r2SCAN predicts that BaRu(BO3)2 [R-3] has an average partial charge on barium by Bader partitioning of 1.69 e, an average partial charge on ruthenium by Bader partitioning of 2.00 e, an average partial charge on boron by Bader partitioning of 2.41 e and an average partial charge on oxygen by Bader partitioning of -1.42 e. r2SCAN gives Y2AuS (yttrium gold sulfide) [No. 63] a bulk elastic modulus of 93 GPa. r2SCAN+rVV10 gives RbAgSb2S4 [No. 15] a shear modulus μ of 10.0 GPa, a Young's modulus of 26.0 GPa, a Poisson's coefficient ν of 0.30, a crystal density of 4.21 g/cm3, a bulk modulus of elasticity of 19.8 GPa and an elastic anisotropy (universal index) of 1.4. r2SCAN gives CaPd2P (calcium palladium phosphide) [No. 63] a hyperbolic bandwidth of 0.00 eV and an average imaginary part of the interband relative permittivity (800–2500 nm) of 23.